Ti substituting for Rh at the Σ3 (111)[1-10] symmetric tilt grain boundary in CsCl-type RhAl, one solute atom per 0.61 nm²
functional: RPBE
remark: not checked against measurements
min E_seg vs. substitutional solute in bulk RhAl (E_seg < 0: segregation favored): -1.10 eV

substitutional Mn on Rh sites at the RhAl(110)/O-terminated α-quartz SiO2(0001) coincidence interface, A = 1.25 nm² per solute, coincidence lattice of 10:6 surface meshes, azimuthal rotation 0°, SiO2 strained by 0.9% and -1.1%
functional: RPBE
remark: not checked against measurements; an idealized interface, with no sites tried inside the SiO2; the partner has distorted
min E_seg vs. substitutional solute in bulk RhAl (E_seg < 0: segregation favored): -2.61 eV